First-principles data

ordered PtSe$_{1.25}$S$_{0.75}$, two-dimensional structure | optB88-vdW (remark: doubtful: it includes the strain energy of another functional's geometry) | energy of mixing from PtS2 and PtSe2 as such sheets 5.170 meV/atom